Within DFT-PBEsol, Al2Au2GeO6 (space group C2/m) (lattice fixed to that of Ag2Al2GeO6) is found to have an average DOS within approximately ±0.4 eV of the Fermi level of 0.177 states/eV per atom.

Ti6ZrHfN8 (space group Fmmm) was studied in MS2, where its average DOS within approximately ±0.4 eV of the Fermi level equals 0.392 states/eV per atom.

Within DFT-r2SCAN, Tl3Pu (space group Pm-3m) ((111) in-plane biaxial strain of +4.5%, no out-of-plane cell relaxation) is found to have an average DOS within approximately ±0.4 eV of the Fermi level of 1.285 states/eV per atom and a max. atomic spin moment ms of 5.575 μ_B.

Al2CuCo2IrMn2 (space group I222) was studied in DFT-r2SCAN, where its average DOS within approximately ±0.4 eV of the Fermi level equals 0.371 states/eV per atom, its spin polarization around the Fermi energy equals 13.92 % and its max. atomic spin moment ms equals 3.424 μ_B.

FeNi2B (space group Pnma) was studied in DFT-PBEsol, where its average DOS within approximately ±0.4 eV of the Fermi level equals 0.795 states/eV per atom, its spin polarization around the Fermi energy equals -48.83 % and its max. atomic spin moment ms equals 2.278 μ_B.

Within DFT-PBEsol, Pd2TiZrSi2 (space group P-4m2) (P-4m2-ordered, unlike-pair fraction 33%) is found to have an average DOS within approximately ±0.4 eV of the Fermi level of 0.824 states/eV per atom and an energy measured from that of the P-4m2 ordering with an unlike-pair fraction of 100% of 516.8 meV atom⁻¹.

Within DFT-r2SCAN, V2Sr3Se7 (space group I4/mmm) is found to have an average DOS within approximately ±0.4 eV of the Fermi level of 0.560 states/eV per atom, a spin polarization around the Fermi energy of 69.83 % and a max. atomic spin moment ms of 1.474 μ_B.

Within vdW-DF-cx, In2Ru (space group P4/mmm) is found to have an average DOS within approximately ±0.4 eV of the Fermi level of 0.481 states/eV per atom.